Calculated properties

The band of the bend of OH bonded to Si (the 2nd highest in wavenumber of 3 such; one mode per cell) at the reacting site after the step O-H* + SiMe2(NMe2)2 → O-SiMe(NMe2)2* + CH4 on a-SiO2 surface at a coverage of 4.1 OH/nm² (simulation cell of 1.5 nm²) was studied in rev-vdW-DF2 (remark: such values missed their lab check in r2SCAN+rVV10; one small patch, and a learned potential made the glass; the product may have lower forms), where its harmonic wavenumber equals 1056 cm-1. Within r2SCAN, the H-H pair (H_i–H_i) in HfO2 (Pca21) (charge 0, C1 symmetry, local vibrational mode: the 3rd highest of 4, mainly a rattling of the whole H2 molecule) is found to have a harmonic wavenumber of 974 cm-1. Within PBEsol, the band of the Si-N stretch of NH2 bonded to Si (mixed with the motion of the slab's own bonds; one mode per cell) at the reacting site before the step N-H* + SiMe3(NMe2) → N-SiMe3* + HNMe2 on Si(100)-2×1 saturated with one NH2 and one H per dimer (NH2 groups aligned on one side of the row) (simulation cell of 1.2 nm²) is found to have a harmonic wavenumber of 789 cm-1.